First-principles data

compound & space group & system & method & result & experiment \\
\hline
monoclinic Ga2 Mg1 S2 Se2 & C2 & - & PBE & reciprocal of the direction-averaged inverse hole effective mass 0.494 m_e & - \\
rhombohedral H3 Ru1 & R-3c & - & PBE & magnetic moment per atom 0.08 μB/atom & - \\
monoclinic Hg5 Se2 Te3 & C2 & +3% equibiaxial strain in (001), other strain components zero & Stillinger-Weber (force field) & strain energy per atom 17.11 meV/atom; direction-averaged in-plane stress σip (positive for tension) 2.763 GPa & - \\
In2TeSe & Cm & Cm order with 48% unlike pairs & PBE+D3(BJ) & mean atomic volume 32.4 Å³ per atom & - \\
cubic Ag1 Au2 Sn1 & F-43m & - & PBEsol & formation energy from the elements -0.05 eV/atom & - \\
tetragonal Bi2 O2 Se1 & I4/mmm & uniaxial ε_[001] = +4.5%, ε⊥ = 0 & PBEsol & strain energy per atom 12.68 meV/atom; uniaxial stress σ (positive in tension) 5.024 GPa & - \\
InAlSb2 & P3m1 & - & HSE06@PBE & computed minimum direct band gap 1.077 eV & - \\
tetragonal Au1 In1 Sn1 & I4mm & - & PBE+D3(BJ) & calculated density 10.58 g/cm3; average distance from each atom to its closest neighbor 2.993 Å; cell length a 3.293 Å; cell parameter along the c axis 12.46 Å; ⟨dNN⟩ (Au site, 12-fold coordination) 3.096 Å & - \\
trigonal Cr1 Sr2 Te6 Ti1 & P-3m1 & - & PBE & density of states within about 0.2 eV of the Fermi energy 0.559 states/eV per atom; spin polarization around the Fermi energy 8.94 %; maximum site-projected spin moment 2.905 Bohr magnetons & - \\
cubic Na3 Se4 Y1 Zn1 & P-43m & - & PBE & effective mass of electrons 0.57 m_e & - \\
NiAu & C2/m & -1% biaxial strain in the (100) plane & PBEsol & density of states within about 0.2 eV of the Fermi energy 1.183 states/eV per atom; spin polarization around the Fermi energy -57.10 %; maximum site-projected spin moment 0.331 Bohr magnetons; direction-averaged in-plane stress σip (positive for tension) -3.025 GPa & - \\
Mg2SSe & Pmn21 & - & HSE06@PBE & computed electronic band gap 3.55 eV & - \\
orthorhombic Cu5 Ni1 Sn2 & Amm2 & - & PBEsol & density of states within about 0.2 eV of the Fermi energy 0.395 states/eV per atom & - \\
CuPt-type InGaAs2 & - & - & HSEsol & computed minimum direct band gap 0.416 eV & Ga0.5In0.5As (alloy, F-43m): band gap 0.72 eV (polycrystal, 300 K, direct, n = 5e16 to 2.5e18 cm-3, photoconductivity) \\
Cd4GeSiO8 & I-4 & - & SevenNet-0 (machine-learned potential) & formation energy from the elements -1.62 eV/atom & - \\
rhombohedral Ge1 Sb2 Se2 Te2 & R-3m & (0001)-plane biaxial strain: -3% & LDA & mean atomic volume 25.5 Å³ per atom & - \\